First-principles data

| compound | space group | system | theory | shortest O-Si interatomic distance [Å] | shortest O-Ni interatomic distance [Å] | O offset from the nearest ideal Si position [Å] | O jump distance [Å] |
|---|---|---|---|---|---|---|---|
| orthorhombic NiSi (nickel monosilicide) | Pnma | diffusion of interstitial oxygen, at the highest saddle for diffusion in three dimensions, O next to 1 Si and 2 Ni | r2SCAN | 1.66 | 1.89 | 1.15 | 0.92 |